Task: estimate the DFT-PBEsol result for SnK<sub>2</sub>SeTe in P2<sub>1</sub>/m, No. 11 (remark: doubtful).
Answer: static dielectric constant 13.6